Calculated properties

With r2SCAN meta-GGA, we obtain for MgPdPtIn (space group F-43m) an electrons per atom (filled shells, Pd 4d) of 9.5, a band centre from the Fermi level (filled shells, Pd 4d) of -3.17 eV, an electrons per atom (filled shells, Pt 5d) of 9.2, a band centre from the Fermi level (filled shells, Pt 5d) of -3.37 eV, an electrons per atom (filled shells, In 5s) of 1.2 and a band centre from the Fermi level (filled shells, In 5s) of -6.65 eV.
With r2SCAN meta-GGA, we obtain for Co₂La₈Ca (space group C2/m) a mean Bader charge (Ca) of 0.94 e, a mean Bader charge (La) of 0.31 e and a mean Bader charge (Co) of -1.73 e.
With r²SCAN shifted to the HSE06 gap, we obtain for Na₃TlN₄O₁₂ (space group R32) a refractive index at long wavelengths of 1.64, an electronic permittivity of 2.70, a refractive index at 589 nm of 1.67, a birefringence at long wavelengths of 0.293, a birefringence at 589 nm of 0.321 and a Abbe number of 28.
With r2SCAN meta-GGA, we obtain for Cr2GaC (space group R-3m) an electrons per atom (filled shells, C 2p) of 3.3 and a band centre from the Fermi level (filled shells, C 2p) of -4.69 eV.
Calculations on ordered In₀.₅Ga₄.₅Sn (space group P4/mmm) with r2SCAN meta-GGA yield an interband ε2 (3 eV) of 7.3 and an interband ε2 (5 eV) of 1.6.
Calculations on Al₄Ni₂HfLa (space group Amm2) with r2SCAN meta-GGA yield a states at the Fermi level of 0.40 per eV per atom.
With r²SCAN+rVV10, we obtain for C₈H₁₇NO₂ (space group P2₁) an elastic constant (C11) of 45.9 GPa, an elastic constant (C12) of 15.1 GPa, an elastic constant (C13) of 6.7 GPa, an elastic constant (C22) of 24.6 GPa, an elastic constant (C23) of 6.2 GPa and an elastic constant (C33) of 30.0 GPa.
With r²SCAN+rVV10, we obtain for CsRb3Au6S5 (space group P31m) a volume of 29.2 Å³/atom.
With r²SCAN+rVV10, we obtain for Bi₂PdSr (space group P4/nmm) a quadrupole coupling size (Pd) of 47.7 MHz and a highest NQR line (Pd) of 14.3 MHz.
With r2SCAN meta-GGA, we obtain for Ni₄MgNd (space group F-43m) a nearest neighbours (Ni–Ni) of 2.45 Å, a nearest neighbours (Mg–Ni) of 2.91 Å and a nearest neighbours (Nd–Ni) of 2.92 Å.
With r2SCAN meta-GGA, we obtain for SrRu2P2 (space group I4/mmm) a colour CIELAB (L*) of 69, a colour CIELAB (a*) of 7, a colour CIELAB (b*) of -4 and a colour CIELAB (C*) of 8.
Calculations on Cr₁₆SiC₄ (space group C2/m) with r2SCAN meta-GGA yield an electrons per atom (filled shells, Cr 3d) of 5.1, a band centre from the Fermi level (filled shells, Cr 3d) of -2.38 eV, an electrons per atom (filled shells, Si 3p) of 3.0, a band centre from the Fermi level (filled shells, Si 3p) of -4.31 eV, an electrons per atom (filled shells, C 2p) of 3.4 and a band centre from the Fermi level (filled shells, C 2p) of -4.92 eV.
Calculations on PbCd2Ni2O6 (space group C2/m) with r²SCAN+U yield a calculated band gap of 0.73 eV.
With r2SCAN meta-GGA, we obtain for Y5IrSe4 (space group I4/mmm) a plasma frequency of 3.37 eV, a rms Fermi velocity of 5.15 ×10⁵ m/s, a resistivity times mean free path of 24.9 ×10⁻¹⁶ Ω m², a lowest plasma frequency of 1.32 eV, a highest plasma frequency of 4.02 eV and a resistivity times mean free path along best axis of 18.0 ×10⁻¹⁶ Ω m².
With r²SCAN+rVV10, we obtain for YLiFr₂Br₆ (space group Fm-3m) a nearest neighbours (Li–Br) of 2.73 Å, a nearest neighbours (Y–Br) of 2.78 Å and a nearest neighbours (Fr–Br) of 3.90 Å.
With r2SCAN meta-GGA, we obtain for Pd₉VZr₂ (space group P4/mmm) an electrons per atom (filled shells, Zr 4d) of 2.8, a band centre from the Fermi level (filled shells, Zr 4d) of -3.37 eV, an electrons per atom (filled shells, V 3d) of 3.6, a band centre from the Fermi level (filled shells, V 3d) of -1.83 eV, an electrons per atom (filled shells, Pd 4d) of 9.3 and a band centre from the Fermi level (filled shells, Pd 4d) of -3.32 eV.
Calculations on PuMnCsF₆ (space group P312) with r²SCAN+U yield a volume of 21.9 Å³/atom.
With r2SCAN meta-GGA, we obtain for Pt₃Rh₃Mo₂ (space group Pm) a wavelength (dip in reflectance) of 660 nm and a reflectance (dip in reflectance) of 63 %.
With r2SCAN meta-GGA, we obtain for Al₅Ni₂ (space group C2/c) a formation energy of -0.42 eV/atom.
Calculations on Cu₂Mg₄Sr (space group P4₂/mnm) with r2SCAN meta-GGA yield a quadrupole coupling size (Mg) of 3.78 MHz, a highest NQR line (Mg) of 1.03 MHz, a field gradient Vzz (Cu) of 2.03 ×10²¹ V/m², a field gradient's asymmetry (Cu) of 0.24, a quadrupole coupling size (Cu) of 10.8 MHz and a highest NQR line (Cu) of 5.46 MHz.
Calculations on AgY₂O₂ (space group I4/mmm) with r2SCAN meta-GGA yield an absorption of a small sphere in water (400 to 700 nm) of 30 μm²/μm³ and an absorption of a small sphere in water (700 to 1350 nm) of 15 μm²/μm³.
With r2SCAN meta-GGA, we obtain for V₂AlBaO₈ (space group P-3m1) a resistivity times mean free path along worst axis of 141 ×10⁻¹⁶ Ω m² and a spin polarisation of current of -100 %.
With r2SCAN meta-GGA, we obtain for the 99Ru Mössbauer spectrum of La2RuIr3P4 (space group P-4m2) an isomer shift against Ru metal (Ru) of -0.56 mm/s, a quadrupole coupling (Ru) of -0.44 mm/s, a field gradient Vzz (Ru) of -5.68 ×10²¹ V/m² and a field gradient's asymmetry (Ru) of 0.00.
With r²SCAN+U shifted to the HSE06 gap, we obtain for NaTl2TiF6 (space group I4/mmm) a refractive index at 589 nm (across c) of 1.76 and a refractive index at 589 nm (along c) of 1.78.